DFT results

| compound | system | theory | remark | axial ⁴⁷Ti hyperfine coupling b (A∥ = a + 2b) [MHz] |
|---|---|---|---|---|
| baddeleyite (ZrO2) | N-Ti pair (NO–TiZr), charge +2, spin 1/2, on the O site with 3 Zr at a mean 2.09 Å, about C1 symmetry, nucleus: Ti with 6 O at 1.92 to 2.28 Å and 1 N at 2.02 Å, part of the defect, 2.02 Å from the atom with the most spin | DD-PBE0 on HSE06 geometries | transition-metal guests' couplings missed their lab check; the orbital term is left out, and may be large | -0.46 |